First-principles data

Q: What does PBEsol give for a Si<sub>2</sub>CGe(1 0 0) slab (space group Pmn2<sub>1</sub>, No. 31) (8.1-Å-thick slab)?
A: The average distance from each atom to its closest neighbor is 1.999 Å, the geometric slab thickness excluding atomic radii is 8.042 Å and the shortest interatomic distance is 1.787 Å.

Task: estimate the PBEsol result for the (10-10) surface of alpha-Ta2C (space group P-3m1) (8.0 Å film).
Answer: average distance from each atom to its closest neighbor 2.136 Å, geometric slab thickness excluding atomic radii 6.694 Å and shortest interatomic distance 2.090 Å

Q: What does PBE give for an AlWCN(11-20) slab (space group P3m1, No. 156) (4.7-Å-thick slab)?
A: The average distance from each atom to its closest neighbor is 1.905 Å, the geometric slab thickness excluding atomic radii is 3.369 Å and the shortest interatomic distance is 1.844 Å.

Q: What does LDA give for a pyrite CuS<sub>2</sub>(0 0 1) slab (8.6-Å-thick slab)?
A: The average distance from each atom to its closest neighbor is 2.136 Å, the geometric slab thickness excluding atomic radii is 6.891 Å and the shortest interatomic distance is 2.036 Å.

Task: estimate the PBEsol result for an intermetallic Lu<sub>2</sub>Pd<sub>2</sub>In(1 0 0) slab (space group P4/mbm, No. 127) (7.5-Å-thick slab).
Answer: average distance from each atom to its closest neighbor 2.786 Å, geometric slab thickness excluding atomic radii 6.064 Å and shortest interatomic distance 2.726 Å

Task: estimate the PBE result for a 2D slab of SiGe<sub>5</sub>P<sub>6</sub>.
Answer: average distance from each atom to its closest neighbor 2.341 Å, geometric thickness (center to center of the outermost atoms) 4.904 Å, lattice parameter a 3.630 Å, b 21.33 Å, average distance d<sub>avg</sub> from Ge to the 4 nearest atoms 2.394 Å and average distance d<sub>avg</sub> from Si to the 4 nearest atoms 2.326 Å

Q: What does PBE give for the (10-10) face of melonite (NiTe<sub>2</sub>) (16.6-Å-thick slab)?
A: The average distance from each atom to its closest neighbor is 2.552 Å, the geometric slab thickness excluding atomic radii is 15.40 Å and the shortest interatomic distance is 2.528 Å.

Task: estimate the PBE result for the (10-10) surface of CuNiTe2 (space group P-3m1) (7.2 Å film).
Answer: average distance from each atom to its closest neighbor 2.589 Å, geometric slab thickness excluding atomic radii 5.843 Å and shortest interatomic distance 2.541 Å